Simulation summary

HSE06 on r²SCAN geometries run on low-density non-crystalline InGaZnO₄ (mass density 5.24 g/cm³), O atom (bonded to 3 In and 1 Ga; to 3 In without the defect; 3.94 Å from the defect) at interstitial H (charge -1; as a hydroxyl; nearest metals Zn at 2.5 Å, In at 2.7 Å, In at 2.9 Å, Zn at 3.0 Å and In at 3.4 Å) (remark: such values missed their lab check; a learned potential made the glass; the structure isn't a minimum in HSE06; it may ionize in a larger cell; metals trap two of the electrons, and in HSE06 such forms are almost never as stable as charge +1) finished: NQCC C_Q for ¹⁷O = 2.04 MHz
HSE06 on r²SCAN geometries run on amorphous In-Ga-Zn oxide (In:Ga:Zn = 1:1:2), O atom (bonded to 1 In, 1 Ga and 1 Zn; 3.79 Å from the defect) at interstitial H (charge +1; as a hydroxyl; nearest metals Ga at 2.4 Å, Zn at 2.5 Å, Ga at 3.2 Å, In at 3.3 Å and In at 3.6 Å) (remark: such values missed their lab check; a learned potential made the glass) finished: NQCC C_Q for ¹⁷O = 4.08 MHz